Computed values

Crystal  Symmetry  System  Theory  Remark  Highest zone-center phonon [cm⁻¹]  measured
CdCl2-type CdBr2  R-3m  +3% uniaxial strain along [11-20]  PBE+D3(BJ)  without LO-TO splitting  157  -
rutile GeO2  P42/mnm  -  PBE  without LO-TO splitting  779  highest zone-centre phonon 870 cm⁻¹ (rutile, B2g Raman)
Al₃AsSb₂  P3m1, trigonal  -  PET-OMAD-S (machine-learned potential)  without LO-TO splitting  346  -
NiCu2Al  F-43m  -  EAM (force field)  without LO-TO splitting  278  -